Calculated properties

We ran HSE12s on cubic dimagnesium carbide (Fm-3m) and found that its computed band gap is 1.35 eV.

When the (010) surface of PtPdTe2Se2 (Pc) (6.5 Å film) is calculated with optPBE-vdW, the electron affinity (EA) is 4.90 eV.

We ran r2SCAN meta-GGA on a film with its surfaces parallel to the (100) planes of IrNi4 (~8 Å slab cut parallel to {310} of the cubic parent structure, with Cu occupying the outermost Ni sites) (remark: doubtful) and found that its work function φ is 4.71 eV.

We ran vdW-DF-C09 on a silicon-on-phosphorus substitution (Si_{P}) (site 2 of 3) in rhombohedral Ga4NP3 (R3m) (1/12 substitution) (remark: doubtful: it includes the strain energy of another functional's geometry) and found that its energy of substitution is 1.63 eV.

We ran DFT (PBEsol) on Sn3Cu2Ag (R-3c) and found that its formation energy is -0.02 eV/atom.

We ran DFT (PBEsol) on the (11-20) facet of trigonal AuInBi (P3m1) (slab thickness = 4.7 Å) and found that its mean NN distance is 2.817 Å, its separation of the film's two opposite outermost atomic planes is 2.731 Å and its shortest interatomic distance is 2.735 Å.

When CsGdZnTe3 (Cmcm) is calculated with DFT (PBEsol), the largest atomic spin magnetic moment is 6.934 μB.

We ran PET-OMAD-S (machine-learned potential) on orthorhombic Ta3W2Mo3 (Immm) and found that its cell volume per atom is 16.2 A^3/atom.